Calculated properties

Compound & Space group & System & Theory & Remark & Result & experimental value \\
\hline
GaAl5N6 & P31m & As substituting for N (site 1 of 3), 1 in 18 & PET-OMat-S+D3(BJ) (machine-learned potential) & - & ΔE$_{sub}$ 5.04 eV & - \\
Ru$_{2}$Si & Pnma & (001)-oriented surface, slab thickness = 11.1 Å & PET-OMAD-S (machine-learned potential) & - & surface energy σ 2.56 J/m2 & - \\
PtPdSi$_{2}$ & Pmc2$_{1}$ & (010)-oriented surface, slab thickness = 18.2 Å & GGA-PBE & - & surface energy σ 1.90 J/m2 & - \\
monoclinic AlNbO$_{4}$ & - & - & DFT-LDA & - & calculated energy band gap 3.43 eV & - \\
SrCuP & P6$_{3}$/mmc & point defect $\mathrm{Cd_{Cu}}$, 12.5% Cd substitution & r²SCAN & doubtful & electronic density of states near the Fermi level (within about 0.4 eV) 0.201 states/eV per atom & - \\
Ta5VN6 & P-6 & - & SCAN & - & E$_{f}$ -1.28 eV per atom & - \\
ordered Cs$_{0.5}$K$_{0.5}$Br & R-3m & - & GGA-PBE & - & directionally averaged hole effective mass (harmonic mean) 1.488 m_e; VRH shear modulus G 6.07 GPa; aggregate Young's modulus Y (VRH) 15.52 GPa; elastic stiffness coefficient c$_{11}$ 18.85 GPa; elastic stiffness coefficient c$_{12}$ 6.81 GPa & - \\
ordered SnS$_{0.5}$Se$_{1.5}$ & P3m1 & - & HSE & - & calculated largest gap near E$_{F}$ 1.289 eV; calculated highest occupied to lowest unoccupied eigenvalue gap 1.289 eV & - \\
tetragonal KNbO$_{3}$ & - & - & GGA-PBEsol & - & calculated largest gap near E$_{F}$ 1.565 eV; calculated highest occupied to lowest unoccupied eigenvalue gap 1.565 eV & - \\
LaAl$_{3}$ & - & slab cut parallel to the (0001) plane, thickness ~9 Å, Au replacing the outermost Al atoms & r2SCAN+rVV10 & - & electronic density of states near the Fermi level (within about 0.2 eV) 0.605 states/eV per atom & - \\
Cd8ZnHg3S2Se10 & P1 & - & PET-OMat-S+D3(BJ) (machine-learned potential) & - & volume 27.8 Å³/atom & - \\
rock-salt KCl & Fm-3m & (110)-oriented surface, slab thickness = 6.8 Å & r²SCAN & - & E$_{vac}$ − E$_{CBM}$ 1.01 eV & KCl (Fm-3m): electron affinity = 0.4 eV \\